Computed values

optB88-vdW run on LaPdGa2Si (Imm2) (remark: doubtful: it includes the strain energy of another functional's geometry) finished: ΔEf = -0.67 eV/atom